the decomposition of surface-bound CH<sub>3</sub>CH<sub>2</sub>I to surface-bound CH<sub>3</sub>CHI and H on Ru(0001) with 2.0 coadsorbed CH<sub>2</sub>CHCHCH<sub>2</sub> per nm² (simulation cell of 1.02 nm² in the surface plane) was studied in harmonic transition-state theory on RPBE//rev-vdW-DF2 (remark: any barrier to entering the layer is left out; only an estimate, as no saddle converged; further bonds break past the saddle), where its log10 of the reactive sticking coefficient at 300 °C, neglecting site blocking by the layer equals -14.8.